DFT results

formula	case	functional	remark	result
threefold-coordinated Si atom (O_3≡Si•) near the interface of SiO2 on Si(001) (model 3)	3.6 Å into the amorphous SiO2 from interface 2, total charge 0, reaction: Si• + H2O → Si-OH + H	HSE06	one path at one site in one model; the released atom ends up bonded, not free; not checked against measurements	energy barrier from the initial state to the transition state 0.99 eV
N dangling bond (backed by two Si) near the interface of nitrided SiO2 on Si0.75Ge0.25(110) strained to Si	0.3 Å into the amorphous SiO2 from interface 2, total charge 0, reaction: N• + H2 → N-H + H	HSE06	one path at one site in one model; the released atom ends up bonded, not free; the reactants have a lower arrangement; not checked against measurements	energy barrier from the initial state to the transition state 0.55 eV; energy difference between final and initial states, E_f − E_i -1.06 eV
three-coordinated Si dangling-bond site (all three neighbours Si) near the interface of HfO2/SiO2 on a Si(001) substrate	0.6 Å into the Si from interface 4, the lower (001) face of Si against SiO2, total charge 0, reaction: Si• + H2O → Si-OH + H	RPBE	one path at one site in one model; the released atom ends up bonded, not free; not checked against measurements	energy barrier from the initial state to the transition state 1.08 eV; reverse barrier 0.71 eV; energy difference between final and initial states, E_f − E_i 0.37 eV
a Si dangling bond (backed by two C and one N) near the interface of nitrided SiO2 on 4H-SiC(11-20)	0.6 Å into the 4H-SiC from interface 1, total charge 0, reaction: Si-H + HCl → Si-Cl + H2	r²SCAN+rVV10	one path at one site in one model; not checked against measurements	energy barrier from the initial state to the transition state 0.60 eV; reverse barrier 1.66 eV; energy difference between final and initial states, E_f − E_i -1.05 eV